1. rock-salt MgO supercell with 2 of its 16 Mg atoms replaced by Be, (001) epilayer with +2% biaxial strain, single SQS realization, P1 symmetry, pseudocubic lattice constants a ≤ b: DFT-PBEsol (remark: not checked against measurements; includes local shifts around the defects) mean polar displacement of Mg along a 0.034 Å, mean polar displacement of Mg along b 0.020 Å, mean polar displacement of Mg along c 0.022 Å, ionic polarization from formal charges 20.0 μC/cm²